DFT results

formula; symmetry; system; theory; remark; result; measured
Zr₃GeN; Cmcm; -; r²SCAN; -; volume 16.9 Å^3/atom; -
film of Pt (111) on Ta₂O₅ (111) (B-type pentoxide structure); -; -; r2SCAN+rVV10; -; metal–substrate distance 1.95 Å; -
Fm-3m PbS(110) on Cmc21 K2Se3(100), fit 2; -; -; r2SCAN+rVV10 with HSE06 band edges; -; "valence band offset Ev(film) − Ev(substrate) 1.20 eV; conduction band offset Ec(film) − Ec(substrate) 0.163 eV"; -
film of Ru (0001) on MoN (0001) (δ-MoN structure); -; -; r2SCAN+rVV10; -; "work of separation W_sep 3.97 J m⁻²; work of adhesion (capped at twice the metal surface energy) 3.97 J m⁻²; wetting angle 77.1 °; metal–substrate distance 1.27 Å"; -
chalcopyrite AgAlTe₂ (101)/cubic HfO₂ (111) heterointerface; -; -; r2SCAN+rVV10 with HSE06 band edges; -; "valence band offset Ev(film) − Ev(substrate) 3.01 eV; conduction band offset Ec(film) − Ec(substrate) -0.463 eV"; -
monolayer PtS2 on In(101); -; -; r2SCAN+rVV10; -; "energy per unit area to separate the interface into unrelaxed slabs 0.566 J m⁻²; interlayer spacing at the contact 2.83 Å; work function Φ of the contact 3.90 eV; change in vacuum level upon adsorption of the 2D material 1.02 eV"; -
orthorhombic SrGd₂O₄ (001)/cubic CaO (100) heterointerface; -; -; r2SCAN+rVV10 with HSE06 band edges; 4f levels left out; "valence band offset Ev(film) − Ev(substrate) -0.101 eV; conduction band offset Ec(film) − Ec(substrate) -0.326 eV"; -
Ni₄Fe₅; I4/mmm; -; r²SCAN; -; "elastic shear modulus 66 GPa; Young's modulus E 177 GPa"; -
In₅TlS₆; P2₁/m; -; HSE; -; calculated band gap Eg 1.72 eV; -
cubic GaP (110) covered by pyroxene-type BiGaO₃ (001); -; -; r2SCAN+rVV10; -; "work of separation W_sep 1.13 J m⁻²; minimum interfacial distance 1.92 Å; dipole-induced potential shift at the interface -0.375 eV"; -
P63/mmc Ti2AlN(0001) on I-42d ZnSiAs2(110), fit 2; -; -; r2SCAN+rVV10; -; "minimum interfacial distance 2.43 Å; dipole-induced potential shift at the interface 0.380 eV"; -
bilayer with CaI₂ on top of MoSi₂N₄; -; -; r2SCAN+rVV10 with HSE06 band edges; -; conduction band offset Ec(top layer) − Ec(bottom layer) 1.13 eV; -
H-phase Ti₂AlN (0001) on top of thortveitite-type In₂Si₂O₇ (010); -; -; r2SCAN+rVV10 with HSE06 band edges; this method failed a lab check: a barrier's change between two metals on one substrate; "Schottky barrier to the conduction band 0.207 eV; Schottky barrier to the valence band 4.57 eV"; -
cubic KNiF₃ (110)/tetragonal SnO₂ (100) heterointerface; -; -; r2SCAN+rVV10 with HSE06 band edges; -; "valence band offset Ev(film) − Ev(substrate) -0.437 eV; conduction band offset Ec(film) − Ec(substrate) 2.95 eV"; -
rhombohedral LiCoO₂ (101̄4) covered by B1 LiF (100); -; -; r2SCAN+rVV10; -; "work of separation W_sep 1.58 J m⁻²; minimum interfacial distance 1.96 Å; dipole-induced potential shift at the interface -0.870 eV"; -
AlN/In0.0625Al0.9375N on Al0.5625Ga0.4375N(0001); -; -; HSE06 + SOC; -; "conduction band offset Ec(second layer) − Ec(first layer) -0.449 eV; calculated band gap Eg of the first layer 5.39 eV; calculated band gap Eg of the second layer 4.94 eV"; -
tetragonal InGaAs₂ (112) [zincblende (110)] covered by cubic Mg₃P₂ (110); -; -; r2SCAN+rVV10; -; "work of separation W_sep 1.53 J m⁻²; minimum interfacial distance 2.37 Å; dipole-induced potential shift at the interface -0.662 eV"; -
InAs (110)–TiAl interface; -; -; r2SCAN with HSE06 band edges; "this method failed a lab check: a barrier's change between two contacts on one III–V crystal; this method failed a lab check: a barrier's change between two nitrides or other such compounds on Si or Ge"; "Schottky barrier to the conduction band -0.463 eV; Schottky barrier to the valence band 0.712 eV"; -
chalcopyrite MgGeAs₂ (100) covered by monoclinic TaSe₃ (101̄); -; -; r2SCAN+rVV10; -; "minimum interfacial distance 2.49 Å; dipole-induced potential shift at the interface 0.719 eV"; -
P21 AsS2(100) on Pnma Ca2Sn(001); -; -; r2SCAN+rVV10; -; "work of separation W_sep 1.64 J m⁻²; minimum interfacial distance 2.50 Å; dipole-induced potential shift at the interface 1.57 eV"; -
orthorhombic SrBi₂Ta₂O₉ (100) covered by tetragonal BaSrTi₂O₆ (110) [perovskite (100)]; -; -; r2SCAN+rVV10; -; "minimum interfacial distance 1.94 Å; dipole-induced potential shift at the interface -1.22 eV"; -
Ni₂Mn; Immm; -; r²SCAN; -; "maximum local magnetic moment 3.50 μ_B; saturation magnetization 0.00 T; spin polarization ratio at the Fermi energy (absolute value) 0.00 %; energy of the lowest non-ferromagnetic order relative to the ferromagnetic state -17 meV per magnetic atom"; -
P63/mmc BN(0001) on Pbcm CaNb2O4(011); -; -; r2SCAN+rVV10; -; "work of separation W_sep 0.632 J m⁻²; minimum interfacial distance 2.46 Å; dipole-induced potential shift at the interface -0.192 eV"; -
tetragonal Zr₃GeO₈ (001) covered by cubic ZrRu (100); -; -; r2SCAN+rVV10; this method failed a lab check: work of separation; work of separation W_sep 2.43 J m⁻²; -
hexagonal CdSe (101̄0) covered by cubic SrO (100), lattice match 2; -; -; r2SCAN+rVV10; -; "work of separation W_sep 0.615 J m⁻²; minimum interfacial distance 2.22 Å; dipole-induced potential shift at the interface -2.00 eV"; -
rhombohedral CuFeO₂ (011̄2) covered by cubic RuAl (100); -; -; r2SCAN+rVV10; -; "minimum interfacial distance 1.99 Å; dipole-induced potential shift at the interface -0.416 eV"; -
Fm-3m Au(111) on P2/c InNbO4(010); -; -; r2SCAN+rVV10; -; "minimum interfacial distance 2.47 Å; dipole-induced potential shift at the interface -0.0395 eV"; -
Nb2C; Pnnm; no spin; r²SCAN; -; ΔEf -0.58 eV per atom; Nb2C (Co2N type): formation enthalpy = -44.5 kcal/mol (298 K)
κ-W₄Hf₉B; -; -; r²SCAN; -; "elastic shear modulus 77 GPa; Young's modulus E 199 GPa"; -
I-42m Cu2ZnGeSe4(101) on Fm-3m ThO2(110); -; -; r2SCAN+rVV10 with HSE06 band edges; -; "valence band offset Ev(film) − Ev(substrate) 2.19 eV; conduction band offset Ec(film) − Ec(substrate) -3.05 eV"; -
face-centered cubic Al (110) on top of tetragonal LaCuOSe (100), lattice match 4; -; -; r2SCAN+rVV10 with HSE06 band edges; this method failed a lab check: a barrier's change between two metals on one substrate; "Schottky barrier to the conduction band 1.32 eV; Schottky barrier to the valence band 1.31 eV"; -
hexagonal Cr₂AlC (0001) covered by tetragonal ZrS (001); -; -; r2SCAN+rVV10; -; "work of separation W_sep 2.86 J m⁻²; minimum interfacial distance 2.28 Å; contact potential difference V_CPD -1.32 eV"; -